CaYS₂(112̄0) surface (space group P6₃/mmc), 7.7 Å film by LDA -> density of states within about 0.2 eV of the Fermi level 0.619 states/eV per atom
Au₅Cu₄Ge(110) surface (space group P4/mmm), 6.6 Å film by BEEF-vdW (remark: doubtful: it includes the strain energy of another functional's geometry) -> surface energy 0.85 J/m²
ordered Sn₀.₂₅Ge₀.₇₅ (space group Cmcm) by HSE06 -> calculated band gap 0.00 eV
tetragonal CsO₂, K at the Cs position, 1 in 8 by r2SCAN -> lattice constant a 4.316 Å, lattice constant c 7.170 Å, mean distance from the doped site to its 10 nearest neighbours 2.923 Å, change in volume per atom -3.590 %
Zr₂N₂O(110) surface (space group C2/m), 11.7 Å film by PBEsol -> surface energy 1.95 J/m²
H₆AlO₄I (space group C2/c), Ge at the Al position, 1 in 4 by LDA -> net spin moment of the cell 1 μB, largest spin moment on one atom 0.611 μB
CoPt₂Ni (space group I4/mmm) by PBEsol -> lowest optical phonon at the zone centre (negative if imaginary) 105.5 cm⁻¹
Ga3AlP3As (space group Pm) by r2SCAN -> bulk modulus 85 GPa
TaMn₂B₄(010) surface (space group Immm), 7.8 Å film by r2SCAN (remark: doubtful: it includes the strain energy of another functional's geometry) -> surface energy 3.48 J/m²
MnHfAs₂O₈ (space group I4̄m2), Cl at the O position (2-fold site), 1 in 24 by PBEsol+DMFT (remark: not the ground state) -> largest lasting moment of a d shell in the paramagnet 4.867 μB, largest instantaneous moment of a d shell 4.880 μB
ZrTiCo2Ni12 (space group I4/mmm) by PET-OMat-S (machine-learned potential) -> shear modulus (Hill average) 78.83 GPa, Young's modulus (Hill average) 207.0 GPa, highest zone-centre vibration of the computed cell 268.6 cm⁻¹, Poisson's ratio (Hill average) 0.313, longitudinal speed of sound in a polycrystal 5.813 km/s, transverse speed of sound in a polycrystal 3.032 km/s
GeSi₇C₇Sn (space group P3m1), In at the Si position (site 4 of 7), 1 in 21 by r²SCAN-L -> density of states within about 0.4 eV of the Fermi level 0.066 states/eV per atom
wurtzite ZnO, Rh at the Zn position, 1 in 18 by LDA (remark: doubtful: it includes the strain energy of another functional's geometry) -> substitution energy 4.91 eV
Ba₃Nb₂SnO₉ (space group P3̄m1) by PBEsol -> volume 13.7 Å³ per atom
ordered YSc₀.₅Ga₀.₅N₂ (space group C2/m) by PBEsol -> calculated widest gap near the Fermi level 0.491 eV, calculated gap between filled and empty levels 0.491 eV
CaMgAu2 (space group R-3m), (10-10) surface, 9.4 Å film by PBEsol -> work function 3.28 eV
ordered Si₀.₅Ge₀.₂₅Sn₀.₂₅ (space group P3̄m1), neutral missing Si atom (next to 1 Ge and 3 Sn), 32-atom cell by PBEsol -> density of states within about 0.4 eV of the Fermi level 0.188 states/eV per atom
La₂NiPtO₆(010) surface (space group P2₁/c), 8.5 Å film by HSE12s -> magnetic moment 0.07 μB per atom
Al₄Si(001) surface (space group I4/m), 14.1 Å film by r2SCAN -> mean distance to the nearest neighbour 2.746 Å, distance between the film's outermost nuclei 11.94 Å, shortest distance between two atoms 2.697 Å
YF3 (space group P-3c1), neutral Li interstitial, 24-atom cell by r2SCAN (remark: doubtful: the reference from which the result counts may be unsound) -> largest shift of a host atom 0.964 Å
TaMo₄S₆Se₄ (space group Cm), P at the Se position (site 2 of 4), 1 in 8 by r2SCAN -> density of states within about 0.4 eV of the Fermi level 0.290 states/eV per atom
AuSn₂Sb (space group R3̄m), neutral Au antisite on the Sn site, 28-atom cell by r2SCAN -> density of states within about 0.4 eV of the Fermi level 0.451 states/eV per atom
Al₄ZrSiO₁₀ (space group Amm2) by rigid-ion Morse (force field) -> volume 10.2 Å³ per atom
IrRh₆Zn (space group P4/mmm), neutral missing Rh atom (next to 8 Rh and 4 Zn), 32-atom cell by r²SCAN-L -> density of states within about 0.4 eV of the Fermi level 1.131 states/eV per atom